Computed values

| Compound | Symmetry | System | Method | Result |
|---|---|---|---|---|
| C49 hafnium disilicide(001) surface | Cmcm | - | r2SCAN meta-GGA | γ_surf 1.51 J m-2 |
| ScMn2Co2Ni2SnSb2 | I-4m2 | neutral Co vacancy, Co-rich limit | r2SCAN meta-GGA | defect formation enthalpy ΔHf 0.10 eV |
| TlScHf2N2(10-10) surface | P6_3/mmc | - | DFT-LDA | γ_surf 1.74 J m-2 |
| NaSr4SnSe2S2 | Pmmn | - | HSE06 hybrid DFT | calculated minimum direct band gap 1.42 eV; calculated energy gap including spin-orbit interaction 1.03 eV |